At the PBEsol level, a single Cu adatom on Rh(110) shows a shortest adatom–Rh bond length at the saddle point of the hop with the lowest activation energy of 2.38 Å, a height above the topmost atom of the clean surface at the saddle point of the lowest-barrier hop of 1.21 Å, a Bader charge at the transition state of the lowest-barrier hop of 0.14 e and an unsigned Hirshfeld spin moment of the adatom in the transition state for the easiest hop of 0.00 μ_B.